First-principles data

When a free-standing 2D crystal of chromium ditelluride is calculated with HSE06 (remark: doubtful: this k-mesh is coarse for a metal), the E_vac − EF is 5.8 eV.
We ran SevenNet-0 (machine-learned potential) on RhFe4Cr in F-43m, cubic (+2.25% biaxial (001) strain at constant perpendicular cell length) and found that its strain energy per atom is 11.58 meV atom⁻¹ and its half-trace of the in-plane stress tensor (compression negative) is 6.851 GPa.
When Ni7Ta in Fm-3m, cubic (+3% axial strain in the [110] direction) is calculated with r2SCAN-L, the net magnetic moment μ is 0.2 μB/atom.
When ε-bismuth trioxide (-2.4% (001) biaxial strain) is calculated with r2SCAN, the distance from oxygen to the furthest atom in its first coordination sphere is 2.658 Å and the lattice strain Δd/d0 of the (001) planes is 0.814 %.